Calculations on Ge5 S1 Se3 Sn1 Te2 in Cm with DFT-HSE06 (remark: doubtful: it includes the strain energy of another functional's geometry) yield an enthalpy of mixing ΔH_mix from the Cm end members SnGe₅Se₃Te₃ and SnGe₅Se₃S₃ of -2.151 meV/atom.